First-principles data

With CCSD(T)//PBE0-D3(BJ), we obtain for the gas-phase reaction SnF4(NH2Me) → SnF4 + MeNH2 (remark: not checked against measurements) a BDE_298 of 131.0 kJ/mol.
With CCSD(T)//PBE0-D3(BJ), we obtain for the gas-phase reaction CuCl(PEt3) → CuCl + PEt3 a BDE_298 of 245.8 kJ/mol.
Calculations on the gas-phase reaction YI3 → YI2 + I with CCSD(T)//PBE0-D3(BJ) (remark: not checked against measurements) yield a BDE_298 of 374.5 kJ/mol.
Calculations on the gas-phase reaction YCp2Cl → YCp2 + Cl with CCSD(T)//PBE0-D3(BJ) (remark: not checked against measurements; the program warned about an electronic state) yield a BDE_298 of 533.0 kJ/mol.
With ωB97M-V//PBE0-D3(BJ), we obtain for the gas-phase reaction ZrCl4(NCMe) → ZrCl4 + MeCN (NCMe: acetonitrile) (remark: not checked against measurements) a BDE_298 of 67.4 kJ/mol, a G(products) − G(reactants) at 298 K and 1 bar of 28 kJ/mol, a G(products) − G(reactants) at 500 K and 1 bar of -2 kJ/mol and a G(products) − G(reactants) at 700 K and 1 bar of -30 kJ/mol.
With ωB97M(2)//PBE0-D3(BJ), we obtain for the gas-phase reaction Ti(NCO)(NMe2)3 → Ti(NMe2)3 + NCO (remark: not checked against measurements) a BDE_298 of 495.7 kJ/mol.
With ωB97M-V//PBE0-D3(BJ), we obtain for the gas-phase reaction GeH3(SiMe3) → GeH3 + SiMe3 a BDE_298 of 316.5 kJ/mol, a G(products) − G(reactants) at 298 K and 1 bar of 268 kJ/mol, a G(products) − G(reactants) at 500 K and 1 bar of 234 kJ/mol and a G(products) − G(reactants) at 700 K and 1 bar of 201 kJ/mol.
Calculations on the gas-phase reaction TaF4Br → TaF4 + Br with ωB97M-V//PBE0-D3(BJ) yield a BDE_298 of 330.2 kJ/mol, a G(products) − G(reactants) at 298 K and 1 bar of 290 kJ/mol, a G(products) − G(reactants) at 500 K and 1 bar of 262 kJ/mol and a G(products) − G(reactants) at 700 K and 1 bar of 234 kJ/mol.
Calculations on the gas-phase reaction Ti(NH2)2(NMe2)2 → Ti(NH2)(NMe2)2 + NH2 with PBE0-D3(BJ) (remark: not checked against measurements) yield a BDE_298 of 356.3 kJ/mol and an entropy change of the reaction at 298 K and 1 bar of 165 J/(mol K).
With ωB97M(2)//PBE0-D3(BJ), we obtain for the gas-phase reaction Si(SiH3)(OMe)3 → Si(OMe)3 + SiH3 a BDE_298 of 335.7 kJ/mol.
With ωB97M(2)//PBE0-D3(BJ), we obtain for the gas-phase reaction Ti(NEtMe)(OMe)3 → Ti(NEtMe)(OMe)2 + OMe (remark: not checked against measurements) a BDE_298 of 400.0 kJ/mol.
Calculations on the gas-phase reaction InMe2(OPh) → InMe2 + OPh with ωB97M(2)//PBE0-D3(BJ) (remark: not checked against measurements) yield a BDE_298 of 290.8 kJ/mol.
Calculations on the gas-phase reaction ZrCl3(SH) → ZrCl3 + SH with PBE0-D3(BJ) (remark: not checked against measurements) yield a BDE_298 of 359.4 kJ/mol and an entropy change of the reaction at 298 K and 1 bar of 136 J/(mol K).
Calculations on the gas-phase reaction Se(OMe)2 → Se(OMe) + OMe with CCSD(T)//PBE0-D3(BJ) (remark: not checked against measurements) yield a BDE_298 of 243.7 kJ/mol.
With ωB97M-V//PBE0-D3(BJ), we obtain for the gas-phase reaction GaH2Cl → GaH2 + Cl (remark: not checked against measurements) a BDE_298 of 444.9 kJ/mol, a G(products) − G(reactants) at 298 K and 1 bar of 408 kJ/mol, a G(products) − G(reactants) at 500 K and 1 bar of 382 kJ/mol and a G(products) − G(reactants) at 700 K and 1 bar of 356 kJ/mol.
Calculations on the gas-phase reaction ReCl(CO)5 → ReCl(CO)4 + CO with PBE0-D3(BJ) (remark: not checked against measurements) yield a BDE_298 of 128.9 kJ/mol and an entropy change of the reaction at 298 K and 1 bar of 159 J/(mol K).
Calculations on the gas-phase reaction ZrEt(OMe)3 → Zr(OMe)3 + Et with r2SCAN-D4//PBE0-D3(BJ) (remark: not checked against measurements) yield a BDE_298 of 250.1 kJ/mol.
Calculations on the gas-phase reaction NH2Cl → NH2 + Cl with ωB97M-V//PBE0-D3(BJ) (remark: not checked against measurements) yield a BDE_298 of 258.9 kJ/mol, a G(products) − G(reactants) at 298 K and 1 bar of 223 kJ/mol, a G(products) − G(reactants) at 500 K and 1 bar of 198 kJ/mol and a G(products) − G(reactants) at 700 K and 1 bar of 173 kJ/mol.
Calculations on the gas-phase reaction InH2Br → InHBr + H with ωB97M(2)//PBE0-D3(BJ) (remark: not checked against measurements) yield a BDE_298 of 289.2 kJ/mol.
Calculations on the gas-phase reaction Ni(mmp)2 → Ni(mmp) + mmp (mmp: 1-methoxy-2-methyl-2-propoxo) with ωB97M-V//PBE0-D3(BJ) (remark: not checked against measurements) yield a BDE_298 of 415.6 kJ/mol, a G(products) − G(reactants) at 298 K and 1 bar of 352 kJ/mol, a G(products) − G(reactants) at 500 K and 1 bar of 306 kJ/mol and a G(products) − G(reactants) at 700 K and 1 bar of 261 kJ/mol.
With r2SCAN-D4//PBE0-D3(BJ), we obtain for the gas-phase reaction AsCl2(SH) → AsCl2 + SH (remark: not checked against measurements) a BDE_298 of 240.4 kJ/mol.
With CCSD(T)//PBE0-D3(BJ), we obtain for the gas-phase reaction InBr3(PMe3) → InBr3 + PMe3 a BDE_298 of 135.1 kJ/mol.
Calculations on the gas-phase reaction BHF2 → BF2 + H with ωB97M(2)//PBE0-D3(BJ) (remark: not checked against measurements) yield a BDE_298 of 454.3 kJ/mol.
With r2SCAN-D4//PBE0-D3(BJ), we obtain for the gas-phase reaction Rh(MeCp)(C2H4)2 → Rh(C2H4)2 + MeCp (remark: not checked against measurements) a BDE_298 of 328.8 kJ/mol.
With ωB97M(2)//PBE0-D3(BJ), we obtain for the gas-phase reaction Si(iBu)(OMe)3 → Si(OMe)3 + iBu a BDE_298 of 398.6 kJ/mol.
With CCSD(T)//PBE0-D3(BJ), we obtain for the gas-phase reaction FeCp(SiH3)(CO)2 → FeCp(CO)2 + SiH3 (remark: not checked against measurements; a large T1 diagnostic) a BDE_298 of 272.3 kJ/mol.
Calculations on the gas-phase reaction Sc(dmamp)3 → Sc(dmamp)2 + dmamp (dmamp: 1-dimethylamino-2-methyl-2-propoxo) with ωB97M-V//PBE0-D3(BJ) (remark: not checked against measurements; the functionals disagree widely) yield a BDE_298 of 546.3 kJ/mol, a G(products) − G(reactants) at 298 K and 1 bar of 474 kJ/mol, a G(products) − G(reactants) at 500 K and 1 bar of 424 kJ/mol and a G(products) − G(reactants) at 700 K and 1 bar of 374 kJ/mol.
Calculations on the gas-phase reaction GeMe3(OAc) → GeMe3 + OAc with r2SCAN-D4//PBE0-D3(BJ) (remark: not checked against measurements) yield a BDE_298 of 392.8 kJ/mol.
Calculations on the gas-phase reaction SiH2Cl2 → SiH2Cl + Cl with ωB97M(2)//PBE0-D3(BJ) yield a BDE_298 of 463.3 kJ/mol.
Calculations on the gas-phase reaction Zr(SH)4 → Zr(SH)3 + SH with ωB97M-V//PBE0-D3(BJ) (remark: not checked against measurements) yield a BDE_298 of 368.3 kJ/mol, a G(products) − G(reactants) at 298 K and 1 bar of 319 kJ/mol, a G(products) − G(reactants) at 500 K and 1 bar of 285 kJ/mol and a G(products) − G(reactants) at 700 K and 1 bar of 250 kJ/mol.
Calculations on the gas-phase reaction ReBr(CO)5 → ReBr(CO)4 + CO with ωB97M(2)//PBE0-D3(BJ) (remark: not checked against measurements) yield a BDE_298 of 134.8 kJ/mol.
Calculations on the gas-phase reaction HfCl3(acac) → HfCl3 + acac (acac: acetylacetonato) with CCSD(T)//PBE0-D3(BJ) (remark: not checked against measurements) yield a BDE_298 of 537.3 kJ/mol.